## TiNbAlB6 (P-6m2, #187)
DFT-r2SCAN results
shear modulus: 217 GPa
Young's modulus: 507 GPa

## La2TiO4S (P4/nmm, #129)
r2SCANh results
calculated band gap: 2.30 eV

## Tl3SI (P4/nmm, #129)
DFT-HSE06 results
calculated least direct gap: 1.30 eV

## Li2BeH4 (I41/a, #88)
DFT-r2SCAN results
density: 0.62 g/cm³
cohesive energy: 2.64 eV/atom

## AgMnF3 (C2/m)
r2SCAN+U results
energy of formation: -2.19 eV per atom

## FeCrS3 (Pnma, #62)
r2SCAN+rVV10 results
volume: 18.2 Å³ per atom

## Sr3Fe4O8Cl2 (R-3, #148)
DFT-PBE results
net moment: 0.00 μB per atom

## Se2S (C2, #5)
r2SCAN+rVV10 results
volume: 26.1 Å³ per atom

## Bi2CdO2Se2 (P42/nmc)
DFT-HSE06 results
calculated band gap: 1.83 eV

## Cr2S2BrCl (P3m1, #156)
r2SCAN+rVV10 results
density: 3.85 g/cm³
energy above competing phases: 32 meV/atom
cohesive energy: 3.89 eV/atom

## Fe2O(AsO4) (C2/c, #15)
r2SCAN+U results
density: 4.59 g/cm³
energy above competing phases: 29 meV/atom

## TiTeI (R3m)
r2SCAN+rVV10 results
remark: the magnetic order is undecided
largest atomic moment: 0.89 μB
magnetisation: 0.00 T
lead of parallel spins over the best other order: -1 meV per magnetic atom

## ScInS2 (R-3m)
r2SCAN+rVV10 results
net moment: 0.00 μB per atom

## MgPuO2(OH)4·2H2O (C2/m, #12)
r2SCAN+rVV10 results
remark: the magnetic order is undecided
largest atomic moment: 1.67 μB
magnetisation: 0.14 T
lead of parallel spins over the best other order: 0.0 meV per magnetic atom

## Rb3Mo2Cl9 (P63/mmc, #194)
r2SCAN+rVV10 results
largest atomic moment: 1.65 μB
magnetisation: 0.00 T

## Zr2Al3 (Fdd2)
DFT-r2SCAN results
net moment: 0.00 μB per atom

## Eu2Y2ON3 (P4/mmm, #123)
DFT-r2SCAN results
net moment: 1.62 μB per atom

## CaMg2F6 (P63/mcm, #193)
DFT-r2SCAN results
volume: 12.6 Å³ per atom

## HgSe (I4/m, #87)
DFT-HSE06 results
calculated band gap: 1.72 eV
observed: HgSe (F-43m): band gap 0.0 eV (zero-gap material)

## GeIrSe3 (R-3)
DFT-HSE06 results
calculated least direct gap: 1.33 eV

## MnFeSe2 (P-4m2)
DFT-r2SCAN results
net moment: 2.25 μB per atom

## K2CuAs (Cmcm, #63)
DFT-PBE results
energy of formation: -0.36 eV per atom

## CaTa2O6 (P21/c, #14)
DFT-PBE results
density: 7.03 g/cm³
cohesive energy: 7.07 eV/atom

## Cs3Co2O5 (P1, #1)
r2SCAN+U results
density: 4.97 g/cm³
energy above competing phases: 42 meV/atom

## IrSbTe (Pca21, #29)
DFT-r2SCAN results
calculated least direct gap: 1.07 eV

## KCrSnS4 (P21/m, #11)
r2SCAN+rVV10 results
largest atomic moment: 2.76 μB
magnetisation: 0.00 T
lead of parallel spins over the best other order: -21 meV per magnetic atom

## BaV3S6I2 (P321)
DFT-r2SCAN results
density: 3.44 g/cm³
energy above competing phases: 40 meV/atom
cohesive energy: 4.29 eV/atom

## Na4HgAs2 (P63/mmc, #194)
r2SCAN+rVV10 results
net moment: 0.00 μB per atom

## Rb2SiBrF5 (P4/nmm, #129)
r2SCAN+rVV10 results
energy above competing phases: 30 meV/atom

## Ba2ZnAs2 (Ibam, #72)
HSEsol results
calculated band gap: 1.09 eV

## ZnNiO2 (R-3m, #166)
r2SCAN+U results
net moment: 0.00 μB per atom

## Ni3O4 (Cmmm, #65)
r2SCAN+U+rVV10 results
calculated band gap: 1.16 eV